With PBEsol, we obtain for a neutral vacancy on the Sn sublattice in Ba2SnBiO6 in #225 (supercell of 40 atoms) an average DOS within approximately ±0.4 eV of the Fermi level of 0.137 states/eV per atom. Calculations on neutral antisite In on the Sb sublattice (4-fold site) in Au5Ag2In6Sb2 in #1 (supercell of 30 atoms) with PBEsol yield an average DOS within approximately ±0.4 eV of the Fermi level of 0.335 states/eV per atom. Calculations on Y5ScAl4 in #123 with rev-vdW-DF2 yield an average DOS within approximately ±0.4 eV of the Fermi level of 0.770 states/eV per atom. With r2SCAN, we obtain for TaTe2Se2 in #28 an average DOS within approximately ±0.4 eV of the Fermi level of 0.285 states/eV per atom and an enthalpy of mixing ΔH_mix from the P4/mcc end members TaTe4 and TaSe4 of -6.236 meV per atom. With TM, we obtain for neutral antisite Ni on the Co sublattice (next to 4 B, 3 Co, 5 Fe and 3 Ni) in Fe3Co4NiB4 in #35 (supercell of 36 atoms) an average DOS within approximately ±0.4 eV of the Fermi level of 0.732 states/eV per atom, a DOS spin polarization near EF of -40.19 %, a M_tot per cell of 32.94 Bohr magnetons and a max. atomic spin moment ms of 2.241 Bohr magnetons. Calculations on Lu substituting for Sc in Sc2HfRh9 in P4/mmm (1 in 8) with HSE06 yield an average DOS within approximately ±0.4 eV of the Fermi level of 0.591 states/eV per atom. Calculations on Cr4GeC2As in P-6m2 with PBEsol (remark: doubtful: the cells may be in different spin or electronic states, so their differences needn't come from the stated change) yield an average DOS within approximately ±0.4 eV of the Fermi level of 0.931 states/eV per atom, a DOS spin polarization near EF of 0.16 % and a max. atomic spin moment ms of 0.472 Bohr magnetons. Calculations on neutral antisite Pt on the Ga sublattice (site 1 of 3) in Y2RuPt3Ga4 in #115 (supercell of 30 atoms) with PBEsol yield an average DOS within approximately ±0.4 eV of the Fermi level of 0.492 states/eV per atom. Calculations on CoNiW2P4 in #164 with r2SCAN yield an average DOS within approximately ±0.4 eV of the Fermi level of 0.298 states/eV per atom. Calculations on a Pb atom occupying a Bi lattice site in LaNiBi in #194 (1 out of 12) with mBEEF (remark: doubtful: the average over energy may be far from the value at the Fermi level itself, and can even change the other way) yield an average DOS within approximately ±0.4 eV of the Fermi level of 0.515 states/eV per atom. Calculations on a substitutional Ni dopant in rhombohedral Bi (1 out of 32) with rev-vdW-DF2 yield an average DOS within approximately ±0.4 eV of the Fermi level of 0.362 states/eV per atom. Calculations on a neutral vacancy on the Ru sublattice in ZrRuAu2 in #123 (supercell of 32 atoms) with WC (remark: doubtful) yield an average DOS within approximately ±0.4 eV of the Fermi level of 0.457 states/eV per atom. Calculations on a neutral Al interstitial in LaCu4Al8 in Immm (26-atom cell) with PBEsol yield an average DOS within approximately ±0.4 eV of the Fermi level of 0.360 states/eV per atom. With PBEsol, we obtain for neutral antisite Cu on the Sn sublattice (5-fold site) in Au2CuSn4 in #12 (supercell of 28 atoms) an average DOS within approximately ±0.4 eV of the Fermi level of 0.388 states/eV per atom. With HSE06, we obtain for Ti2V2W3 in R-3m an average DOS within approximately ±0.4 eV of the Fermi level of 0.999 states/eV per atom. Calculations on a neutral vacancy on the Zr sublattice (site 2 of 3) in Zr5P2Se4 in #12 (supercell of 33 atoms) with r²SCAN+D3(BJ) yield an average DOS within approximately ±0.4 eV of the Fermi level of 0.372 states/eV per atom. Calculations on neutral antisite As on the Se sublattice in Y8As4PSe3 in #166 (supercell of 32 atoms) with PBEsol yield an average DOS within approximately ±0.4 eV of the Fermi level of 0.254 states/eV per atom. With LDA, we obtain for a Cd atom occupying a Pd lattice site (next to 10 Pd and 4 Te) in Pd13Te3 in #227 (1 out of 26) an average DOS within approximately ±0.4 eV of the Fermi level of 0.555 states/eV per atom. With MS2, we obtain for HfPtAl in #189 (remark: doubtful: the cells may differ in a second way, such as a distortion that only some of them made, so their differences needn't come from the stated change) an average DOS within approximately ±0.4 eV of the Fermi level of 0.337 states/eV per atom. With HSE06, we obtain for Ta7Ir in #200 an average DOS within approximately ±0.4 eV of the Fermi level of 0.647 states/eV per atom. Calculations on Ta substituting for Hf in HfZrV4 in F-43m (1 in 4) with optB88-vdW yield an average DOS within approximately ±0.4 eV of the Fermi level of 1.820 states/eV per atom. Calculations on Sc3Pd2Ge4 in #12 with PBEsol yield an average DOS within approximately ±0.4 eV of the Fermi level of 0.422 states/eV per atom. With PBEsol, we obtain for B2 VRu in #221 an average DOS within approximately ±0.4 eV of the Fermi level of 1.643 states/eV per atom. Calculations on a Se atom occupying a Te lattice site (4-fold site) in Zr4BTe4 in #12 (1 out of 12) with HSE06 yield an average DOS within approximately ±0.4 eV of the Fermi level of 0.264 states/eV per atom. With PBEsol, we obtain for Co substituting for Ni (site 3 of 3) in WNi7 in P-6m2 (1 in 21) an average DOS within approximately ±0.4 eV of the Fermi level of 1.341 states/eV per atom. With HSE03, we obtain for SrLa2InN in #10 an average DOS within approximately ±0.4 eV of the Fermi level of 0.444 states/eV per atom. With PBEsol, we obtain for Ta3Mo2Rh in #123 an average DOS within approximately ±0.4 eV of the Fermi level of 0.648 states/eV per atom. With rSCAN, we obtain for ordered AlAs0.5P0.5 in #123 (remark: doubtful) an average DOS within approximately ±0.4 eV of the Fermi level of 0.335 states/eV per atom. With r2SCAN, we obtain for La2Ni2Zn in #12 an average DOS within approximately ±0.4 eV of the Fermi level of 0.754 states/eV per atom, an isotropic shear modulus μ (Hill approximation) of 19.94 GPa, an aggregate Young's modulus Y (VRH) of 54.92 GPa, a ν (Hill average) of 0.377, a polycrystalline P-wave velocity of 3.666 km s⁻¹ and an aggregate shear-wave velocity VS of 1.629 km s⁻¹. With HSE06, we obtain for a Na atom occupying an Al lattice site in Pt3Al in #127 (1 out of 8) an average DOS within approximately ±0.4 eV of the Fermi level of 0.500 states/eV per atom. Calculations on neutral C at an interstitial site in Pd5Au in #12 (supercell of 36 atoms) with HISS yield an average DOS within approximately ±0.4 eV of the Fermi level of 0.844 states/eV per atom. Calculations on a neutral vacancy on the C sublattice (site 1 of 6) in Ta3Nb2TiC6 in #1 (supercell of 24 atoms) with r2SCAN yield an average DOS within approximately ±0.4 eV of the Fermi level of 0.318 states/eV per atom.